Calculated properties

| compound | system | theory | remark | elastic stiffness coefficient c44 (Voigt notation) [GPa] | elastic stiffness coefficient c55 (Voigt notation) [GPa] | elastic stiffness coefficient c66 (Voigt notation) [GPa] |
|---|---|---|---|---|---|---|
| Pca2_1 ZrO2:Sn with 3.12% Sn on the cation sublattice and 1.56% uncompensated O vacancies on the O sublattice | 0 GPa, Zr31SnO63 quasirandom supercell, single configuration, single domain, 1-axis on the long axis, 3-axis on the polarization vector as defined from cubic fluorite | GGA-PBEsol | not checked against measurements | 78 | 79 | 110 |
| Pr-doped polar orthorhombic HfO2 (Pca2₁) with Pr on 12.5% of cation sites and charge-compensating vacancies on 3.12% of O sites | 0 GPa, Hf28Pr4O62 quasirandom supercell, single configuration, single domain, 1-axis on the long axis, 3-axis on the polarization vector as defined from cubic fluorite | r2SCAN+rVV10 | not checked against measurements; the polar phase is strongly distorted | 78 | 66 | 87 |
| Gd-doped polar orthorhombic HfO2 (Pca2₁) with Gd on 12.5% of cation sites and charge-compensating vacancies on 3.12% of O sites | (111) film with εxx = εyy = +2% in the film plane, one quasirandom Hf28Gd4O62 supercell, monodomain, index 1 for the long axis, index 3 for the polarization direction relative to fluorite | LDA | not checked against measurements; the polar phase is strongly distorted | 68 | 57 | 82 |
| polar orthorhombic (Pca21) HfO2 with Ti on 12.5% of the cation sites | (111) film with εxx = εyy = 0% in the film plane, one quasirandom Hf28Ti4O64 supercell, monodomain, index 1 for the long axis, index 3 for the polarization direction relative to fluorite | GGA-PBEsol | not checked against measurements | 85 | 80 | 126 |
| o-Hf0.5Zr0.5O2 (Pca2₁, polar) with 3.12% of O sites vacant and uncompensated | 0 GPa, Hf16Zr16O62 quasirandom supercell, single configuration, single domain, 1-axis on the long axis, 3-axis on the polarization vector as defined from cubic fluorite | r²SCAN | not checked against measurements | 91 | 89 | 129 |
| polar o-phase of ZrO2 (space group Pca2_1) doped with Mo at 6.25% of cation sites and charge-balanced by vacancies on 3.12% of cation sites | 0 GPa, Zr29Mo2O64 quasirandom supercell, single configuration, single domain, 1-axis on the long axis, 3-axis on the polarization vector as defined from cubic fluorite | r2SCAN+rVV10 | not checked against measurements | 76 | 75 | 110 |
| o-ZrO2 (Pca2₁, polar) with 1.56% of O sites vacant and uncompensated | (111) layer strained +2% along both in-plane axes, Zr32O63 cell, single ferroelectric domain, long axis labeled 1, polarized along axis 3 relative to the fluorite structure | r2SCAN+rVV10 | not checked against measurements | 81 | 70 | 108 |
| ZrO2:Ge in the polar orthorhombic phase at 6.25% cation substitution, the dopants filling adjacent (010) cation planes in turn | mechanically free, Zr30Ge2O64 cell, monodomain, long axis as 1, polarization as 3, sign of P taken from the fluorite reference | r2SCAN+rVV10 | not checked against measurements | 74 | 58 | 102 |
| Ca-doped polar orthorhombic Hf0.5Zr0.5O2 (Pca2₁) with Ca on 3.12% of cation sites and charge-compensating vacancies on 1.56% of O sites | (001) film with εxx = εyy = +2% in the film plane, one quasirandom Zr16Hf15CaO63 supercell, monodomain, index 1 for the long axis, index 3 for the polarization direction relative to fluorite | r2SCAN+rVV10 | not checked against measurements | 82 | 67 | 99 |
| Gd-doped polar orthorhombic Hf0.5Zr0.5O2 (Pca2₁) with Gd on 12.5% of cation sites and charge-compensating vacancies on 3.12% of O sites | (001) film with εxx = εyy = 0% in the film plane, one quasirandom Hf14Zr14Gd4O62 supercell, monodomain, index 1 for the long axis, index 3 for the polarization direction relative to fluorite | LDA | not checked against measurements | 73 | 70 | 100 |
| o-Hf0.5Zr0.5O2 (Pca2₁, polar) with 3.12% of O sites vacant and uncompensated | (111) film with εxx = εyy = 0% in the film plane, one quasirandom Hf16Zr16O62 supercell, monodomain, index 1 for the long axis, index 3 for the polarization direction relative to fluorite | r2SCAN+rVV10 | not checked against measurements | 92 | 95 | 134 |
| polar orthorhombic (Pca21) ZrO2 with Ti on 6.25% of the cation sites | (111) film at -1% biaxial strain, one quasi-random Zr30Ti2O64 cell, single domain, axis 1 the long one and 3 along the polarization as counted from fluorite | GGA-PBEsol | not checked against measurements | 81 | 85 | 123 |
| HfO2:(La,Nb) in the polar Pca2₁ phase, on 6.25% and 6.25% of cation sites respectively | (001) film with εxx = εyy = 0% in the film plane, one quasirandom Hf28La2Nb2O64 supercell, monodomain, index 1 for the long axis, index 3 for the polarization direction relative to fluorite | GGA-PBEsol | not checked against measurements | 85 | 81 | 120 |
| Mg-doped polar orthorhombic Hf0.5Zr0.5O2 (Pca2₁) with Mg on 3.12% of cation sites and charge-compensating vacancies on 1.56% of O sites | (001) film with εxx = εyy = 0% in the film plane, one quasirandom Zr16Hf15MgO63 supercell, monodomain, index 1 for the long axis, index 3 for the polarization direction relative to fluorite | GGA-PBEsol | not checked against measurements | 80 | 80 | 116 |
| FE-phase ZrO2 (Pca21) with [Y] = 12.5% of cation sites, compensating [V_O] = 3.12% of O sites and the dopants filling consecutive cation c-planes one by one | mechanically free, Zr28Y4O62 cell, monodomain, long axis as 1, polarization as 3, sign of P taken from the fluorite reference | HSE | not checked against measurements; the polar phase is strongly distorted | 66 | 58 | 77 |
| La-doped polar orthorhombic (Pca2_1) ZrO2 with La on 6.25% of cation sites, compensating vacancies on 1.56% and uncompensated vacancies on 3.12% of the O sites | 0 GPa, Zr30La2O61 quasirandom supercell, single configuration, single domain, 1-axis on the long axis, 3-axis on the polarization vector as defined from cubic fluorite | r²SCAN | not checked against measurements; the gap is narrow, which makes responses unsure | 80 | 71 | 101 |
| Be-doped polar orthorhombic ZrO2 (Pca2₁) with Be on 3.12% of cation sites and charge-compensating vacancies on 1.56% of O sites | 0 GPa, Zr31BeO63 quasirandom supercell, single configuration, single domain, 1-axis on the long axis, 3-axis on the polarization vector as defined from cubic fluorite | r2SCAN+rVV10 | not checked against measurements | 81 | 77 | 113 |
| Hf0.5Zr0.5O2:(Y,Ta) in the polar Pca2₁ phase, on 6.25% and 6.25% of cation sites respectively | (001) film with εxx = εyy = -2% in the film plane, one quasirandom Hf14Zr14Y2Ta2O64 supercell, monodomain, index 1 for the long axis, index 3 for the polarization direction relative to fluorite | r2SCAN+rVV10 | not checked against measurements | 94 | 103 | 150 |
| polar orthorhombic (Pca21) Hf0.5Zr0.5O2 with Ti on 6.25% of the cation sites | (111) film with εxx = εyy = +1% in the film plane, one quasirandom Hf15Zr15Ti2O64 supercell, monodomain, index 1 for the long axis, index 3 for the polarization direction relative to fluorite | LDA | not checked against measurements | 86 | 81 | 127 |
| Co-doped polar orthorhombic HfO2 (Pca2₁) with Co on 9.38% of cation sites and charge-compensating vacancies on 4.69% of O sites | 0 GPa, Hf29Co3O61 quasirandom supercell, single configuration, single domain, 1-axis on the long axis, 3-axis on the polarization vector as defined from cubic fluorite | HSE | not checked against measurements | 70 | 65 | 94 |
| polar o-phase of ZrO2 (Pca2₁) | film orientation (001), biaxial strain 0%, domain state: single, tensor axes: 1 = long axis, 3 = P direction from the fluorite reference | r²SCAN | not checked against measurements | 86 | 84 | 122 |
| polar orthorhombic (Pca21) Hf0.5Zr0.5O2 with V on 12.5% of the cation sites and compensating vacancies on 3.12% of the cation sites | stress-free, one quasi-random Zr14Hf13V4O64 cell, single domain, axis 1 the long one and 3 along the polarization as counted from fluorite | LDA | not checked against measurements | 57 | 61 | 84 |
| ZrO2:(Sc,Ta) in the polar Pca2₁ phase, on 3.12% and 3.12% of cation sites respectively | 0 GPa, Zr30ScTaO64 quasirandom supercell, single configuration, single domain, 1-axis on the long axis, 3-axis on the polarization vector as defined from cubic fluorite | r²SCAN | not checked against measurements | 86 | 83 | 121 |
| o-HfO2 (Pca2₁, polar) with 3.12% of O sites vacant and uncompensated | (001) layer strained 0% along both in-plane axes, Hf32O62 cell, single ferroelectric domain, long axis labeled 1, polarized along axis 3 relative to the fluorite structure | GGA-PBEsol | not checked against measurements | 90 | 92 | 133 |
| polar orthorhombic (Pca21) HfO2 with Mg on 3.12% of the cation sites and compensating vacancies on 1.56% of the O sites | (001) film at -2% biaxial strain, one quasi-random Hf31MgO63 cell, single domain, axis 1 the long one and 3 along the polarization as counted from fluorite | GGA-PBEsol | not checked against measurements | 88 | 95 | 138 |
| Tm-doped polar orthorhombic HfO2 (Pca2₁) with Tm on 12.5% of cation sites and charge-compensating vacancies on 3.12% of O sites | 0 GPa, Hf28Tm4O62 quasirandom supercell, single configuration, single domain, 1-axis on the long axis, 3-axis on the polarization vector as defined from cubic fluorite | HSE | not checked against measurements | 80 | 60 | 104 |
| Ca-doped polar orthorhombic ZrO2 (Pca2₁) with Ca on 3.12% of cation sites and charge-compensating vacancies on 1.56% of O sites | (001) film with εxx = εyy = -2% in the film plane, one quasirandom Zr31CaO63 supercell, monodomain, index 1 for the long axis, index 3 for the polarization direction relative to fluorite | LDA | not checked against measurements | 83 | 91 | 131 |
| Al-doped polar orthorhombic Hf0.5Zr0.5O2 (Pca2₁) with Al on 6.25% of cation sites and charge-compensating vacancies on 1.56% of O sites | (001) film with εxx = εyy = -2% in the film plane, one quasirandom Hf15Zr15Al2O63 supercell, monodomain, index 1 for the long axis, index 3 for the polarization direction relative to fluorite | r2SCAN+rVV10 | not checked against measurements | 76 | 79 | 124 |
| Y-doped polar orthorhombic Hf0.5Zr0.5O2 (Pca2₁) with Y on 6.25% of cation sites and charge-compensating vacancies on 1.56% of O sites | 0 GPa, Hf15Zr15Y2O63 quasirandom supercell, single configuration, single domain, 1-axis on the long axis, 3-axis on the polarization vector as defined from cubic fluorite | LDA | not checked against measurements | 85 | 85 | 121 |
| La-doped polar orthorhombic (Pca2_1) HfO2 with La on 6.25% of cation sites, compensating vacancies on 1.56% and uncompensated vacancies on 1.56% of the O sites | 0 GPa, Hf30La2O62 quasirandom supercell, single configuration, single domain, 1-axis on the long axis, 3-axis on the polarization vector as defined from cubic fluorite | GGA-PBEsol | not checked against measurements; the gap is narrow, which makes responses unsure | 86 | 80 | 113 |
| Lu-doped polar orthorhombic Hf0.5Zr0.5O2 (Pca2₁) with Lu on 6.25% of cation sites and charge-compensating vacancies on 1.56% of O sites | 0 GPa, Hf15Zr15Lu2O63 quasirandom supercell, single configuration, single domain, 1-axis on the long axis, 3-axis on the polarization vector as defined from cubic fluorite | HSE | not checked against measurements | 88 | 78 | 115 |
| polar orthorhombic (Pca21) ZrO2 with Y on 6.25% of the cation sites and compensating vacancies on 1.56% of the O sites, with the dopants filling adjacent cation planes in turn, normal to the polar phase's c axis | stress-free, Zr30Y2O63 cell, single domain, axis 1 the long one and 3 along the polarization as counted from fluorite | r²SCAN | not checked against measurements | 73 | 67 | 99 |